Simulation summary

Task: estimate the PBE0-D3(BJ) result for the gas-phase reaction SnI2 → SnI + I.
Answer: Sn-I distance to the leaving ligand in the reactant 2.729 Å, total Wiberg-Mayer bond order to the leaving ligand 1.11, relaxed force constant of the bond that breaks 133 N/m, Bader charge on the leaving ligand in the reactant -0.46 e and electronic dissociation energy to unrelaxed fragments 304 kJ/mol